First-principles data

r2SCAN meta-GGA run on low-density amorphous structure of InGaZnO₄ at 5.24 grams per cubic centimetre, In atom (neighbours O at 2.14, 2.15, 2.21, 2.21, 2.30 and 2.40 Å; nearest metal Ga at 3.14 Å; 4.56 Å from the defect) at an O vacancy holding one H (charge 0; as H on metal; the missing O was bonded to 2 Ga and 1 Zn; nearest metals Zn at 1.8 Å, Ga at 2.0 Å, Ga at 2.8 Å, Ga at 3.7 Å and Ga at 4.0 Å) (remark: a learned potential made the glass; this form is never the stable one in HSE06) finished: s-projected atomic spin population (PAW sphere) = 0.004 electrons, p-electron spin moment of the atom within its PAW sphere = 0.002 electrons, nd↑ − nd↓ in the atom's PAW sphere = 0.001 electrons
r2SCAN meta-GGA run on amorphous In-Zn oxide (In:Zn = 5:1), In atom (neighbours O at 2.04, 2.11, 2.15, 2.19 and 2.55 Å; nearest metal In at 3.21 Å; 2.26 Å from the defect) at an O vacancy with one H 2.6 Å away (charge 0; as H on metal; the missing O was bonded to 3 In; the metals nearest to the vacant site are In at 2.0 Å, In at 2.1 Å, In at 2.3 Å, Zn at 3.3 Å and Zn at 3.3 Å) (remark: a learned potential made the glass; it may ionize in a larger cell; this form is never the stable one in HSE06) finished: s-projected atomic spin population (PAW sphere) = 0.013 electrons, p-electron spin moment of the atom within its PAW sphere = 0.004 electrons, nd↑ − nd↓ in the atom's PAW sphere = 0.004 electrons